DFT results

r²SCAN+rVV10 gives a free-standing (110) film of 12 cation layers cut from anatase (I41/amd) TiO2 (with 1 HF taken up on each face per 25 Å² cell) (remark: not checked against measurements; sensitive to the arrangement of H; the k-mesh can miss a band edge) an electron affinity from the bulk CBM, averaged over both surfaces of 6.67 eV.

one-shot HSE06 on r²SCAN+rVV10 orbitals and geometries gives a free-standing HfO2 slab (parent phase: antipolar orthorhombic Pbca, orientation: (100), cation layers: 6) (top and bottom surfaces each with 2 NH3 added per 26 Å², Miller indices of the 10.0 × 5.2 × 5.0 Å cell) (remark: not checked against measurements; the lowest empty level may be a vacuum state; sensitive to the arrangement of H; the k-mesh can miss a band edge) a χ (mean of both faces) of 0.56 eV.

one-shot HSE06 on r²SCAN+rVV10 orbitals and geometries gives an unsupported (-101) nanosheet comprising 8 cationic layers of m-ZrO2 (P21/c) (surface loading of 5 H2O for every 35 Å² of each face) (remark: not checked against measurements; some molecules are loosely bound and turn easily; sensitive to the arrangement of H; the k-mesh can miss a band edge) a χ (mean of both faces) of 1.44 eV.

r²SCAN+rVV10 gives a free-standing (010) film of 2 cation layers cut from polar orthorhombic (Pca21) Hf0.5Zr0.5O2 (polar axis c, Hf and Zr in alternate planes, bare) (remark: not checked against measurements; it may have no barrier to the lower form; only metastable; the k-mesh can miss a band edge) an electron affinity from the bulk CBM, averaged over both surfaces of 2.69 eV.